Simulation summary

Compound & Theory & Remark & Minimum energy thermochemically required for the reaction at 0 K [eV] \\
\hline
dissociative electron capture by gaseous WHCl$_{5}$ to give WHCl$_{4}$⁻ and atomic chlorine & r²SCAN-D4//ωB97X-D3(BJ) & not checked against measurements & -0.48 \\